DFT results

| crystal | space group | method | 4p orbital population per As atom (occupied states) | arsenic 4p band centre (filled states only, Fermi level at zero) [eV] |
|---|---|---|---|---|
| MoNiAs | #62 | r2SCAN | 3.6 | -5.70 |